Simulation summary

crystal & space group & case & theory & remark & result \\
\hline
LiAg2Al & Fm-3m & r2SCAN structure & HSE06 + Boltzmann transport with a constant relaxation time & the same calculation in r2SCAN missed its lab check on Hall coefficients for a constant mean free path & low-field Hall coefficient R$_0$ at T = 295 K 0.442 ×10⁻¹⁰ m³/C \\
CaCo2Si2 & I4/mmm & r2SCAN structure & LAK + Boltzmann transport with a constant mean free path & the same calculation in r2SCAN missed its lab check & initial slope dρ_H/dB of the ordinary Hall resistivity for B ∥ a at 295 K (negative if electron-like) 1.86 ×10⁻¹⁰ m³/C; R$_H$ (ordinary, B → 0, B ∥ c, T = 295 K, negative if electron-like) -2.19 ×10⁻¹⁰ m³/C; ordinary ⟨R$_H$⟩ (295 K, B → 0, orientation average) 0.512 ×10⁻¹⁰ m³/C \\
Au$_4$Al & P2$_1$3, No. 198 & r²SCAN geometry & r2SCAN + spin-orbit coupling + Boltzmann transport with a constant mean free path & the same calculation in r2SCAN missed its lab check; the mean Hall coefficient's sign depends on the scattering that is assumed & low-field Hall coefficient R$_0$ at T = 295 K 0.779 ×10⁻¹⁰ m³/C \\
B27-TiB & - & b < c < a & r2SCAN + Boltzmann transport with electron-phonon scattering & this method missed its lab check on Hall coefficients for a constant mean free path; so anisotropic that a polycrystal's value can lie far from the mean & initial slope dρ_H/dB of the ordinary Hall resistivity for B ∥ a at 295 K (negative if electron-like) 0.699 ×10⁻¹⁰ m³/C; normal Hall coefficient at 295 K (low field along b, negative for n-type conduction) 2.40 ×10⁻¹⁰ m³/C; R$_H$ (ordinary, B → 0, B ∥ c, T = 295 K, negative if electron-like) 0.945 ×10⁻¹⁰ m³/C; ordinary ⟨R$_H$⟩ (295 K, B → 0, orientation average) 1.35 ×10⁻¹⁰ m³/C; lattice-scattering-limited Hall mobility at 295 K based on averages over directions 8.6 cm²/Vs \\
rhombohedral Ni$_3$Se$_2$ & - & r²SCAN geometry & PBEsol + Boltzmann transport with a constant mean free path & the same calculation in r2SCAN missed its lab check & initial slope dρ_H/dB of the ordinary Hall resistivity for B ∥ a at 295 K (negative if electron-like) -0.944 ×10⁻¹⁰ m³/C; R$_H$ (ordinary, B → 0, B ∥ c, T = 295 K, negative if electron-like) -1.23 ×10⁻¹⁰ m³/C; ordinary ⟨R$_H$⟩ (295 K, B → 0, orientation average) -1.04 ×10⁻¹⁰ m³/C \\
L10 TiGa & P4/mmm, No. 123 & r²SCAN geometry & LAK + Boltzmann transport with a constant mean free path & the same calculation in r2SCAN missed its lab check & initial slope dρ_H/dB of the ordinary Hall resistivity for B ∥ a at 295 K (negative if electron-like) -0.281 ×10⁻¹⁰ m³/C; R$_H$ (ordinary, B → 0, B ∥ c, T = 295 K, negative if electron-like) -0.189 ×10⁻¹⁰ m³/C; ordinary ⟨R$_H$⟩ (295 K, B → 0, orientation average) -0.250 ×10⁻¹⁰ m³/C \\
B20 PtAl & P213 & r2SCAN structure & r2SCAN + Boltzmann transport with a constant relaxation time & this method missed its lab check on Hall coefficients for a constant mean free path & low-field Hall coefficient R$_0$ at T = 295 K 4.90 ×10⁻¹⁰ m³/C \\
Ba$_3$Cd$_2$Sb$_4$ & C2/m, No. 12 & crystal structure from r²SCAN, cell edges b, c, a in order of increasing length & r2SCAN + Boltzmann transport with a constant relaxation time & this method missed its lab check on Hall coefficients for a constant mean free path; without dispersion, so weakly bound layers or chains may lie too far apart; its Fermi surface is small, so slight doping could change this greatly; so anisotropic that a polycrystal's value can lie far from the mean & ordinary ⟨R$_H$⟩ (295 K, B → 0, orientation average) 87.8 ×10⁻¹⁰ m³/C \\
LiIrB & Fddd, No. 70 & r2SCAN-optimized geometry with lattice parameters a < b < c & r2SCAN + Boltzmann transport with a constant mean free path & this method missed its lab check; the bands' parts of the mean Hall coefficient nearly cancel, so unequal scattering could change even its sign & initial slope dρ_H/dB of the ordinary Hall resistivity for B ∥ a at 295 K (negative if electron-like) 19.4 ×10⁻¹⁰ m³/C; normal Hall coefficient at 295 K (low field along b, negative for n-type conduction) 16.0 ×10⁻¹⁰ m³/C; R$_H$ (ordinary, B → 0, B ∥ c, T = 295 K, negative if electron-like) -23.2 ×10⁻¹⁰ m³/C; ordinary ⟨R$_H$⟩ (295 K, B → 0, orientation average) 4.06 ×10⁻¹⁰ m³/C \\
SrAg$_5$ & P6/mmm, No. 191 & r²SCAN geometry & r2SCAN + Boltzmann transport with a constant relaxation time & this method missed its lab check on Hall coefficients for a constant mean free path & initial slope dρ_H/dB of the ordinary Hall resistivity for B ∥ a at 295 K (negative if electron-like) -0.537 ×10⁻¹⁰ m³/C; R$_H$ (ordinary, B → 0, B ∥ c, T = 295 K, negative if electron-like) -2.44 ×10⁻¹⁰ m³/C; ordinary ⟨R$_H$⟩ (295 K, B → 0, orientation average) -1.17 ×10⁻¹⁰ m³/C \\
CaPtP & Pmc2$_1$, No. 26 & crystal structure from r2SCAN, cell edges a, c, b in order of increasing length & PBEsol + Boltzmann transport with a constant mean free path & the same calculation in r2SCAN missed its lab check; it has a gap, or nearly one, in some functional, so may be no metal; a component's sign depends on the scattering that is assumed; so anisotropic that a polycrystal's value can lie far from the mean & initial slope dρ_H/dB of the ordinary Hall resistivity for B ∥ a at 295 K (negative if electron-like) 48.4 ×10⁻¹⁰ m³/C; normal Hall coefficient at 295 K (low field along b, negative for n-type conduction) 31.6 ×10⁻¹⁰ m³/C; R$_H$ (ordinary, B → 0, B ∥ c, T = 295 K, negative if electron-like) -46.0 ×10⁻¹⁰ m³/C; ordinary ⟨R$_H$⟩ (295 K, B → 0, orientation average) 11.4 ×10⁻¹⁰ m³/C \\
purple plague (AuAl$_2$) & - & - & RPBE + Boltzmann transport with electron-phonon scattering & the same calculation in r2SCAN missed its lab check on Hall coefficients for a constant mean free path & low-field Hall coefficient R$_0$ at T = 295 K 1.77 ×10⁻¹⁰ m³/C; phonon-limited Hall mobility μ$_H$ at 295 K 28 cm²/Vs \\